Simulation summary

FeSb₃O₆ (#194) by r2SCAN+U+rVV10 → volume per atom 16 Å³/atom
ordered Mg₀.₅Zn₀.₅S (#33) by DD-RSH-CAM with spin-orbit coupling → calculated band-gap energy 4.9 eV